{"formula": "Ag7MnF12", "sg": "No. 2", "xc": "r2SCAN+U", "density of electronic states at εF [per eV per atom]": 0.13}
{"formula": "NbMn4P2", "sg": "P42/mnm", "xc": "r2SCAN meta-GGA", "density of electronic states at εF [per eV per atom]": 0.56}
{"formula": "Ta3Au2", "sg": "No. 139", "xc": "r2SCAN meta-GGA", "density of electronic states at εF [per eV per atom]": 0.62}
{"formula": "Mg2PdZn2", "sg": "No. 15", "xc": "r2SCAN meta-GGA", "density of electronic states at εF [per eV per atom]": 0.31}
{"formula": "Ti11Co4Pt9", "sg": "No. 10", "xc": "r2SCAN meta-GGA", "density of electronic states at εF [per eV per atom]": 0.59}
{"formula": "Ca5Au2Zn", "sg": "No. 140", "xc": "r2SCAN meta-GGA", "density of electronic states at εF [per eV per atom]": 0.66}
{"formula": "Sc2NS", "sg": "No. 194", "xc": "r2SCAN meta-GGA", "density of electronic states at εF [per eV per atom]": 0.42}
{"formula": "Pt2MnAl", "sg": "No. 139", "xc": "r2SCAN meta-GGA", "density of electronic states at εF [per eV per atom]": 0.26}
{"formula": "Y2CuAl3", "sg": "No. 194", "xc": "r2SCAN meta-GGA", "density of electronic states at εF [per eV per atom]": 0.50}
{"formula": "RhPt3", "sg": "No. 123", "xc": "r2SCAN meta-GGA", "density of electronic states at εF [per eV per atom]": 1.19}
{"formula": "Ca2Ru2Rh3B4", "sg": "No. 69", "xc": "r2SCAN meta-GGA", "density of electronic states at εF [per eV per atom]": 0.48}
{"formula": "Ru2CuZn9", "sg": "No. 123", "xc": "r2SCAN meta-GGA", "density of electronic states at εF [per eV per atom]": 0.38}